Simulation summary

| compound | symmetry | case | theory | result |
|---|---|---|---|---|
| Co$_2$GeS$_4$ | I-42m | - | vdW-DF-cx | theoretical E$_{gap}$ 0.2 eV |
| Hg2Br3I | Cm | at 2 GPa | rVV10 | cell volume per atom 30 Å³ per atom |